DFT results

r2SCAN predicts that yttrium- and fluorine-doped tetragonal Hf₀.₅Zr₀.₅O₂ (space group P42/nmc) with Y on 3.12% of the cation sites and F on 1.56% of the anion sites (relaxed lattice parameters and positions (zero stress), one Zr₁₆Hf₁₅YO₆₃F SQS, no configurational averaging) (remark: the same calculation in r2SCAN+rVV10 missed its lab check; functionals disagree widely) has a mean static permittivity (at fixed strain) of 87.8, a lowest principal static permittivity (at fixed strain) of 18.0, a middle principal static permittivity (at fixed strain) of 114.8 and a highest principal static permittivity (at fixed strain) of 130.5.

r2SCAN+rVV10 on rev-vdW-DF2 geometries predicts that an ordered monolayer of the thiol C12H23F3S (R-SH → RS* + H*, R = 12,12,12-trifluorododecyl, H* on a surface anion) on uncoated AlN(10-10) substrate (remark: this kind of calculation missed its lab check) has a packing density with the lowest energy per molecule (out of 2.59, 3.24 and 4.32) of 3.24 molecules/nm².

HSE06 predicts that a Cd(Si) center in orthorhombic Si₂CN₄ [Aea2] has a distance from the Cd atom to its nearest neighbour, N (charge +2) of 2.11 Å, a displacement of the Cd atom from the lattice site (charge +2) of 1.13 Å, a distance from the Cd atom to its nearest neighbour, N (charge -1) of 2.09 Å, a displacement of the Cd atom from the lattice site (charge -1) of 0.66 Å, a distance from the Cd atom to its nearest neighbour, N (charge -2) of 2.10 Å and a displacement of the Cd atom from the lattice site (charge -2) of 0.50 Å.

LDA predicts that an α-In₂Se₃-structured Al₂O₃ single layer (in a form that is polar, but stacked as AbBaC, on the polar form's lattice) (remark: not checked against measurements) has an energy relative to the polar form of 6.89 meV per 5-atom cell.

r2SCAN predicts that the complex formed by two interstitial nitrogen atoms in cubic Mo [Im-3m] (supercell with 108 lattice sites) has a N-N distance (in the most stable configuration found) of 2.83 Å.

LAK on r2SCAN geometries gives Cd-doped GaP (F-43m, 7.7×10²⁰ cm⁻³, 3.12% of Ga sites substituted) (non-SOC calculation, ordered array of neutral impurities, host at its undoped r2SCAN lattice constants) (remark: not checked against measurements) a calculated band gap of the undoped host of 2.245 eV.

HSE06 gives C on O's site in a stack of amorphous Al₂O₃ between TiN(001) electrodes with 5.2 more O per nm² (8.7 angstrom from the electrode's outer atomic plane at interface no. 1, inside non-crystalline Al₂O₃, bonding partners 3 Al, 8.6×10¹³ per square centimetre) (remark: one site in one model; includes another atom's leaving its site; includes a wider rearrangement of the stack; a lone defect's would differ; not checked against measurements) a formation energy at the electrode's Fermi level (against graphite and O2 molecules) of 8.12 eV.

ωB97M-V//r2SCAN+rVV10 predicts that the etch step (*N)SiF3 + HF(g) + H2O(g) → *NH + H2O(g) + SiF4(g) (HF breaking the last Si-N back bond, with H2O as the proton's relay; once the site has reacted with 2 HF; the site also has a dative bond) on (0001) surface of β-Si₃N₄ with 6.0 NH₂ nm⁻² and 6.0 NH nm⁻² (1.50 nm² supercell) (remark: not checked against measurements; the reference surface relaxed to a lower form) has a reaction energy (from the separated reactants to the separated products) of -0.51 eV, a reaction energy (from the separated reactants to the adsorbed products, before desorption) of -1.91 eV and a desorption energy of both gaseous products of 1.40 eV.